compound & symmetry & case & experiment & functional & remark & result \\
\hline
wurtzite-kesterite Cu₂ZnSiS₄ & - & In-on-Si substitution (InSi), 1 in 4 & undoped Cu2ZnSiS4 (α, orthorhombic): band gap 3.04 eV & HSE06 hybrid DFT & - & theoretical widest gap near the Fermi level 2.693 eV; theoretical gap between filled and empty levels 0.000 eV \\
PuGa6 & P4/nbm & Ti substituting for Pu, 1 in 4 & - & DFT (PBEsol) & not the ground state & density of states within about 0.4 eV of the Fermi level 0.942 states/eV per atom; spin polarisation near the Fermi level 68.67 %; net spin moment of the cell 16.35 μB; largest spin moment on one atom 4.976 μB \\